reaction H2O2* → 2 OH* on Rh(111) precovered with 1.3 hfac per nm², 1.57 nm² cell, hfac: hexafluoroacetylacetonate by rev-vdW-DF2 (remark: the saddle is mainly another motion than the bond's breaking) -> O–O distance at the transition state (breaking bond) 1.51 Å, magnitude of the imaginary frequency at the transition state in the rigid-slab approximation 48 cm⁻¹, net charge on the adsorbate at the saddle point (Bader partitioning) 0.07 e, zero-point energy correction to the forward activation energy -0.01 eV